Formula & System & Theory & Remark & FM slab spin moment difference, coated minus uncoated [μB per molecule] \\
\hline
bare Co(0001) & ordered monolayer of the amine C8H19N (R-NH2 → RNH2*, R = octyl), 4.76 molecules per nm², 1 per cell & rev-vdW-DF2 & not checked against measurements; uncertain by about 0.2 μB & -0.4 \\